## AsBiHf₄Sb₂Ti₄ (space group Amm2, orthorhombic)
DFT-r2SCAN results
average distance from As to its 9 nearest neighbors: 2.814 Å